Simulation summary

WC predicts that Ru7Si4 (space group P-6m2) (on the lattice of Ni7Si4) has a N(E) within ~0.4 eV of E$_{F}$ of 0.852 states/eV per atom.
revTPSS predicts that orthorhombic Ti$_{2}$TaAl$_{3}$ (space group Pmmm) ((100) in-plane biaxial strain of +3%, no out-of-plane cell relaxation) has a N(E) within ~0.2 eV of E$_{F}$ of 0.670 states/eV per atom.
PBE+U gives MnP2O7 (space group P63/m) (spins ferromagnetic) a net magnetization of 0.30 μ_B/atom.
PET-OMat-S (machine-learned potential) predicts that Mg3Hg3Zn2Se8 (space group Cmm2) has a minimum optical phonon frequency ω$_{min}$ at the Γ point (imaginary modes negative) of 22.90 cm^-1.
DFT (LDA) predicts that cubic NiAl$_{2}$ (space group Fm$\bar{3}$m) has a N(E) within ~0.2 eV of E$_{F}$ of 0.419 states/eV per atom and an average Fermi velocity of 9.097 10⁵ m/s.
SCAN gives trigonal HfMoN$_{2}$ (space group P$\bar{3}$m1) (remark: doubtful: it includes the strain energy of another functional's geometry) a heat of formation of -0.99 eV atom⁻¹.
hybrid DFT (HSE06) predicts that ScInGa2O6 (space group P-3m1) (+2% biaxial strain in the (0001) plane) has a calculated electronic band gap of 3.58 eV.
DFT-PBEsol predicts that hexagonal HfZrN$_{2}$ (space group P$\bar{6}$m2) has a lattice parameter a of 3.143 angstrom, a cell parameter along the c axis of 5.414 angstrom, a mass density of 10.67 g/cm³ and an avg. NN distance r$_{NN}$ of 2.258 angstrom.
DFT-PBE gives tetragonal Na$_{2}$TaNbO$_{6}$ (space group P4/mmm) a calculated minimum vertical band gap of 2.040 eV.
PW91 predicts that CdPbTe2 (space group R3m) has a minimum optical phonon frequency ω$_{min}$ at the Γ point (imaginary modes negative) of 13.17 cm^-1.
HSE06@PBE gives triclinic SnGe$_{2}$SiO$_{8}$ (space group P$\bar{1}$) a calculated minimum vertical band gap of 3.693 eV.
DFT-PBE predicts that cubic perovskite SrNbO$_{3}$ (remark: without LO-TO splitting) has an ω$_{max}$(Γ) of 579 cm^-1.
PET-OMAD-S (machine-learned potential) predicts that In2Ca2AsSb (space group P4mm) has a VRH shear modulus G of 21.31 GPa, a Hill-averaged Young's modulus of 53.17 GPa, an elastic constant C$_{11}$ of 53.25 GPa, an elastic constant C$_{12}$ of 17.46 GPa, an elastic constant C$_{13}$ of 19.83 GPa and an elastic constant C$_{33}$ of 113.2 GPa.
MACE-MPA-0 (machine-learned potential) gives monoclinic BeZn$_{3}$Te$_{4}$ (space group Cm) a cell volume per atom of 28.0 A^3/atom.
DFT-PBE gives YGa3O6 (space group R3) a lattice parameter a of 5.249 angstrom, a cell parameter along the c axis of 13.93 angstrom, a mass density of 5.907 g/cm³ and an avg. NN distance r$_{NN}$ of 1.984 angstrom.
DFT-PBEsol predicts that VMo3N4 (space group P2/m) (on the lattice of NbMo3N4) has a calculated electronic band gap of 0.00 eV.